Computed values

Crystal & Symmetry & Case & Functional & Remark & Initial-state In 3d core-level shift ΔE$_{B}$ with respect to the perfect crystal for the atom at 1.9 Å from the defect centre [eV] & Initial-state In 3d core-level shift ΔE$_{B}$ with respect to the perfect crystal for the atom at 2.3 Å from the defect centre [eV] & Initial-state In 3d core-level shift ΔE$_{B}$ with respect to the perfect crystal for the atom at 3.4 Å from the defect centre [eV] & Initial-state In 3d core-level shift ΔE$_{B}$ with respect to the perfect crystal for the atom at 4.3 Å from the defect centre [eV] & Initial-state E$_{B}$(defective) − E$_{B}$(pristine) for In 3d, averaged over 2 atoms 5.6 Å from the defect center [eV] \\
\hline
bixbyite In2O3 & Ia-3 & Ga on In's site next to interstitial F, charge -1, on the In site with 6 O at 2.18 Å & r2SCAN & such values missed their lab check, which had only other elements & -0.40 & -0.38 & -0.16 & -0.37 & -0.41 \\